We ran HSE on tetragonal Tl2InGaTe4 (space group #121) and found that its net spin moment is 0.00 μ_B/atom. When NaZnP (space group R3m) is calculated with r²SCAN+rVV10, the net spin moment is 0.00 μ_B/atom. When cubic MnPdZnAl (space group #216) is calculated with r²SCAN, the net spin moment is 0.98 μ_B/atom. When O3-NaCoO2 is calculated with r²SCAN+rVV10, the net spin moment is 0.00 μ_B/atom.